DFT-PBEsol gives tetragonal LaCdSi (lanthanum cadmium silicide) in I41md, #109 (remark: without LO-TO splitting) a maximum zone-center phonon frequency (no LO-TO splitting) of 314 1/cm.
DFT-HSE06 gives rhombohedral Ba-Fe-Li compound Ba2FeLi in R3m, #160 (remark: not the ground state) a maximum local spin moment of 3.509 Bohr magnetons.